Simulation summary

When FeSc3Sn (space group No. 221) is calculated with BLYP, the calculated band gap is 0.00 eV.

When MoPd2 (space group No. 71) is calculated with PBEsol+DMFT, the largest lasting moment of a d shell in the paramagnet is 0.179 μB, the largest instantaneous moment of a d shell is 1.841 μB and the mass enhancement of the quasiparticles is 1.151.